| Crystal | Symmetry | Functional | Mean net atomic charge of Ca from Bader analysis [e] | Mean net atomic charge of Co from Bader analysis [e] | Mean net atomic charge of Zr from Bader analysis [e] | Mean net atomic charge of O from Bader analysis [e] |
|---|---|---|---|---|---|---|
| Ca2CoZrO6 | P21/c | r²SCAN+U | 1.60 | 1.74 | 2.59 | -1.25 |